{"formula": "3R-AlCuO₂", "case": "neutral point defect v(Cu), Cu-rich", "xc": "r2SCAN", "E_form [eV]": 1.14}
{"formula": "L12 Al₃Hf", "sg": "#221", "case": "(111) facet, terminated by Al3Hf over Al3Hf", "xc": "r2SCAN", "isotropic part of the surface stress tensor (positive for tension) [N/m]": 2.9}
{"formula": "ordered BeSn₀.₅Ge₀.₅As₂", "sg": "#82", "case": "point defect C(As), in the growth that favours it most", "xc": "r2SCAN with HSE06 band edges", "midgap formation energy [eV]": 2.05}
{"formula": "kappa-Al₂O₃", "case": "point defect Oᵢ, in the growth that favours it most", "xc": "r2SCAN with HSE06 band edges", "remark": "further charges may be stable", "midgap formation energy [eV]": 3.70}
{"formula": "Li4P2S6", "sg": "P-3m1", "case": "Se on S's site, site 6i at 0.23 0.77 0.24", "xc": "r2SCAN with HSE06 band edges", "remark": "further charges may be stable", "E(1+/0) - E_VBM [eV]": 0.30, "E_CBM - E(1+/0) [eV]": 3.42}
{"formula": "INTh", "sg": "#129", "case": "point defect C(N)", "xc": "r2SCAN+rVV10 with HSE06 band edges", "remark": "further charges may be stable", "zero-phonon energy for electron capture at a centre of charge 0 [eV]": 2.44, "reorganisation energy λ for electron capture by a centre of charge 0 [eV]": 0.47, "average phonon energy ⟨ħω⟩ for electron trapping at a defect of charge 0 [meV]": 46, "lower bound on the HR factor for electron capture at charge 0": 10.2, "configuration-coordinate crossing-point barrier for electron capture by the 0 charge state [eV]": 2.06, "PL band maximum ħω_max for radiative capture of a CBM electron in charge state 0 [eV]": 1.97}
{"formula": "Ge2TeSe", "sg": "R-3m", "case": "(10-14) surface, ending in Ge2TeSe over Ge2TeSe, from the bulk band edges", "xc": "HSE06", "IP [eV]": 4.21}
{"formula": "C₁₂H₁₀N₂O₄SZn", "sg": "#15", "case": "(011) facet, terminated by H (out of CH₃) over N (out of HNO), CH (out of C₂H), C (out of C₂H), H, HO (out of HNO), CH₂ (out of CH₃) and H, from the bulk band edges", "xc": "r2SCAN+rVV10", "IP [eV]": 6.56}
{"formula": "GeInSe", "sg": "#166", "case": "point defect S(Se), in the growth that favours it most", "xc": "r2SCAN+rVV10 with HSE06 band edges", "formation energy (charge 0, Fermi level at VBM) [eV]": 0.07}
{"formula": "CrF₂O₂", "sg": "#14", "case": "(100) facet, terminated by O over O and Cr", "xc": "r2SCAN+rVV10", "calculated E_gap at the surface [eV]": 2.87}
{"formula": "hocartite (Ag₂FeS₄Sn)", "case": "Ag interstitial migration, ion charge: 1, path: the easiest that leads in all three directions", "xc": "r2SCAN on a learned potential's paths", "activation energy for migration in all three dimensions [eV]": 0.34}
{"formula": "Ga₂Ni₆Y₃", "sg": "#229", "case": "(211) facet, terminated by a half layer of Ga over Y", "xc": "r2SCAN", "work function φ [eV]": 3.07}